Calculated properties

## InSnO₃I [Pmmm]
PBE results
cell volume per atom: 18.3 A^3/atom